DFT results

formula, symmetry, method, average volume per atom [Å3/atom]
silicon(IV) selenide, #72, PET-MAD-S 1.6 (machine-learned potential), 29.0